Computed values

We ran r2SCAN with HSE06 band edges on fluorine at the oxygen position (F$_{O}$) in BaPd(PO$_4$)$_2$ (C2/m, #12) (Wyck. 4i, x/a = 0.32, y/b = 0, z/c = 0.88) (remark: further charges may be stable) and found that its photoluminescence linewidth at 300 K for recombination of a valence-band hole with the defect in charge state 0 is 0.53 eV.
We ran r2SCAN with HSE06 band edges on aluminum at the titanium position (Al$_{Ti}$) in ZnTiF$_6$ (R-3, #148) (remark: further charges may be stable) and found that its emission linewidth at 300 K for electron capture by the 0 charge state is 0.98 eV.
When F on O's site in SrO2 (C2/c) is calculated with r2SCAN with HSE06 band edges, the emission linewidth at 300 K for electron capture by the 0 charge state is 0.69 eV.
We ran HSE06 on Nb on Ti's site in Hf3TiO8 (P-1) (remark: further charges may be stable) and found that its photoluminescence linewidth at 300 K for recombination of a valence-band hole with the defect in charge state 0 is 0.66 eV.
When an iridium vacancy (V$_{Ir}$) in Y$_3$IrO$_6$ (R-3, #148) (at (0, 0, 0), Wyckoff 3a) is calculated with r2SCAN with HSE06 band edges (remark: further charges may be stable), the emission linewidth at 300 K for electron capture by the -2 charge state is 0.58 eV.
When lithium at the cadmium position (Li$_{Cd}$) in ordered Mg$_{0.5}$Cd$_{0.5}$Te$_{0.25}$Se$_{0.75}$ (C2, #5) is calculated with r2SCAN+rVV10 with HSE06 band edges (remark: further charges may be stable), the emission linewidth at 300 K for electron capture by the 0 charge state is 0.41 eV.
We ran r2SCAN+rVV10 with HSE06 band edges on bromine at the sulfur position (Br$_{S}$) in GeAsS (Pnna, #52) (remark: further charges may be stable) and found that its photoluminescence linewidth at 300 K for recombination of a valence-band hole with the defect in charge state -1 is 0.33 eV.
When interstitial Sr in Sr2O(CN2) (R-3m) is calculated with r2SCAN with HSE06 band edges (remark: further charges may be stable), the photoluminescence linewidth at 300 K for recombination of a valence-band hole with the defect in charge state +1 is 0.50 eV.